Simulation summary

Q: What does rev-vdW-DF2 give for RhCl(PF3)2 adsorbed on Rh(211) with an Al precoverage of 5.6 nm⁻² (A = 1.78 nm²) (remark: this method missed its lab check on clean surfaces; an adsorbed state may be short-lived; it may split as it lands)?
A: The adsorption energy (negative if bound) is -3.88 eV.

Task: estimate the rev-vdW-DF2//r2SCAN+rVV10 result for InMe3 adsorbed on α-cristobalite SiO2(101) with 4.9 Si-H per nm² (coverage 0.61 per nm², intact) (remark: not checked against measurements).
Answer: adsorption energy (negative if bound) -0.45 eV

Task: estimate the RPBE//rev-vdW-DF2 result for Si$_{2}$Cl$_{6}$ adsorbed on Si-terminated PtSi(011) (axes b < a < c) with 5.1 F per nm² adsorbed beforehand (1.58 nm² cell) (remark: the same calculation in rev-vdW-DF2 missed its lab check on clean surfaces).
Answer: adsorption energy (negative if bound) 0.33 eV and change in adsorption energy from the clean surface (positive if weaker) -0.01 eV

Q: What does optB88-vdW//rev-vdW-DF2 give for the AlH$_{3}$(N(CH$_{3}$)$_{3}$) adsorption complex on Al/Ir-terminated IrAl(110) with 2.9 CH$_{2}$CHCH$_{2}$/nm² pre-adsorbed (1.02 nm² cell) (remark: the same calculation in rev-vdW-DF2 missed its lab check on clean surfaces; a bond is so stretched that an adsorbate may be little more than its pieces)?
A: The adsorption energy (negative if bound) is -2.79 eV.

Task: estimate the HSE06-D3//r2SCAN+rVV10 result for CF$_{2}$ adsorbed on OH-terminated Si(111), with one OH on each top Si atom (coverage 0.87 per nm², intact) (remark: not checked against measurements; an idealized termination; at best metastable, as a reacted form is lower in r2SCAN+rVV10).
Answer: adsorption energy (negative if bound) -0.38 eV

Task: estimate the rev-vdW-DF2 result for SiMe3Cl adsorbed on bare Ag(111) (coverage 0.87 per nm², intact) (remark: the same calculation in r2SCAN+rVV10 missed its lab check).
Answer: adsorption energy (negative if bound) -0.41 eV

Task: estimate the rev-vdW-DF2 result for SiH$_{4}$ on the Ni-terminated (100) surface of δ-Ni$_{2}$Si (axes b < a < c) bearing 5.7 Cl atoms per nm² (1.05 nm² cell) (remark: this method missed its lab check on clean surfaces).
Answer: adsorption energy (negative if bound) -1.42 eV and change in adsorption energy from the clean surface (positive if weaker) 0.27 eV

Q: What does rev-vdW-DF2//r2SCAN+rVV10 give for HBr adsorbed on bare tetragonal SrTiO3(001), TiO2-ended (coverage 0.83 per nm², intact) (remark: not checked against measurements; the real surface's reconstruction is left out; at best metastable, as a reacted form is lower in r2SCAN+rVV10)?
A: The adsorption energy (negative if bound) is -0.32 eV.

Q: What does RPBE-D3//r2SCAN+rVV10 give for ZnEt2 adsorbed on GaAs(100)-(2×2), ending in As dimers with one H each (coverage 0.78 per nm², intact) (remark: not checked against measurements)?
A: The adsorption energy (negative if bound) is -0.72 eV.

Q: What does RPBE//rev-vdW-DF2 give for SiH$_{2}$Cl$_{2}$ adsorbed on Cl-precovered (9.2 nm⁻²) Si-terminated TaSi$_{2}$(10-12) (1.53 nm² cell) (remark: the same calculation in rev-vdW-DF2 missed its lab check on clean surfaces; the surface itself rearranges; the layer rearranges into a lower form than its reference; it may split as it lands; may include a further rebuilding of the surface; the layer is metastable)?
A: The adsorption energy (negative if bound) is 0.18 eV.

Task: estimate the ωB97M-V//r2SCAN+rVV10 result for H$_{2}$O$_{2}$ adsorbed on amorphous Al$_{2}$O$_{3}$ with 7.2 F per nm² (coverage 0.90 per nm², intact) (remark: not checked against measurements; one small patch, and a learned potential made the glass; the surface is metastable, as it has a lower form; a bond of the surface opens).
Answer: adsorption energy (negative if bound) -1.31 eV

Task: estimate the RPBE-D3//r2SCAN+rVV10 result for Ta(NMe2)5 adsorbed on GaN(0001), with NH2 on three in four of the top Ga atoms and NH3 on the rest (coverage 0.95 per nm², intact) (remark: not checked against measurements; the slab has an unscreened polarization field).
Answer: adsorption energy (negative if bound) -0.78 eV

Q: What does RPBE//rev-vdW-DF2 give for N$_{2}$ adsorbed on the Ru(0001) surface precovered with 2.9 × 10^14 CH$_{2}$CHCH$_{2}$/cm² (1.02 nm² cell) (remark: the same calculation in rev-vdW-DF2 missed its lab check on clean surfaces)?
A: The adsorption energy (negative if bound) is -0.14 eV and the change in adsorption energy from the clean surface (positive if weaker) is 0.17 eV.

Q: What does rev-vdW-DF2//r2SCAN+rVV10 give for W(NtBu)2(NMe2)2 adsorbed on fluorinated rutile SnO2(110), with 4.7 terminal F and 4.7 bridging F per nm² (coverage 0.58 per nm², intact) (remark: not checked against measurements; its spin isn't that in which it was relaxed; the gap nearly closes, so it's sensitive to the cell and method; depends on the slab's thickness)?
A: The adsorption energy (negative if bound) is -2.23 eV.

Q: What does r2SCAN+rVV10//rev-vdW-DF2 give for SiH4 adsorbed on Si-terminated IrSi(011) (axes b < a < c) precovered with 2.5 CH2CHCH2 per nm² (1.57 nm² cell) (remark: the same calculation in rev-vdW-DF2 missed its lab check on clean surfaces)?
A: The adsorption energy (negative if bound) is -0.24 eV.

Task: estimate the r2SCAN+rVV10 result for WCl$_{5}$ on bare θ-TaN(0001) with an Ta outermost layer (coverage 1.12 per nm², intact) (remark: this method missed its lab check; partly dissociated, with a bond stretched by over 18%; the surface is metastable, as it has a lower form; at best metastable, as a reacted form is lower in r2SCAN+rVV10).
Answer: adsorption energy (negative if bound) -6.83 eV